With r²SCAN, we obtain for In5AlAs6 (space group Cm, monoclinic) (uniaxial strain ε = +1.5% along [100]) a V/N of 27.7 Å3/atom.
With WC, we obtain for B2 FeTi a mean density of states in a window of roughly ±0.2 eV centred on EF of 0.288 states/eV per atom and an average Fermi velocity of 4.788 10⁵ m/s.
With LDA, we obtain for TiWO5 (space group Amm2, orthorhombic) ((010) in-plane biaxial strain of +1.5%) a distance from O to its farthest first-shell neighbor of 2.016 angstrom and a lattice strain Δd/d0 of the (010) planes of -0.816 %.
With PBE0@PBE, we obtain for MgZnSi2O6 (space group Cm, monoclinic) ((100) in-plane biaxial strain of +1%) a calculated Eg of 6.34 eV.
With GGA-PBE, we obtain for MgZn2O3 (space group Cm) (+2% biaxial strain in the (010) plane) a V/N of 12.6 Å3/atom.
Calculations on VAsCl (space group Amm2, orthorhombic) ((100) in-plane biaxial strain of -3%) with vdW-DF (remark: doubtful) yield a largest local spin magnetic moment μ_spin of 0.839 μB.
Calculations on CaCo2CO (space group Fmmm) (at 4 GPa) with GGA-PBE yield a calculated Eg of 0.00 eV.
With optB88-vdW, we obtain for hexagonal La2O2S (space group P-3m1, trigonal) (+2.4% biaxial strain parallel to (11-20), zero out-of-plane strain) a strain energy per atom of 15.81 meV per atom and a direction-averaged in-plane stress σip (positive for tension) of 5.038 GPa.
Calculations on VTaC2 (space group I41/amd, tetragonal) with GGA-PBEsol yield a formation enthalpy of -0.55 eV atom⁻¹.
Calculations on Ruddlesden-Popper Ba2SnO4 (space group I4/mmm, tetragonal) ((110) in-plane biaxial strain of +3%) with GGA-PBEsol yield a unit-cell edge length a of 4.175 angstrom, a c of 13.56 angstrom, a D_calc of 6.436 g/cc, an avg. NN distance rNN of 2.269 angstrom, a shortest Sn nearest-neighbour distance of 2.088 angstrom and a distance from Sn to its farthest first-shell neighbor of 2.098 angstrom. As measured, Ba2SnO4 (I4/mmm) has a density of 6.4 g/cm³ (nanostructure, experimental, nanocrystalline powder, hydrostatic in toluene). As measured, unstrained Ba2SnO4 (K2MgF4 type, I4/mmm) has a = 4.14, c = 13.295 Å.
With GGA-PBE, we obtain for WGeSi (space group I4mm) a C13 of 91.78 GPa, a C33 of 414.1 GPa and a C44 of 163.8 GPa.
Calculations on ordered Ta0.5Nb0.5N (space group P-6, hexagonal) ((0001) in-plane biaxial strain of -1.5%) with GGA-PBEsol yield a unit-cell edge length a of 5.111 angstrom, a c of 5.834 angstrom, a D_calc of 11.39 g/cc, an avg. NN distance rNN of 2.058 angstrom, a shortest Nb nearest-neighbour distance of 2.021 angstrom and a distance from Nb to its farthest first-shell neighbor of 2.154 angstrom.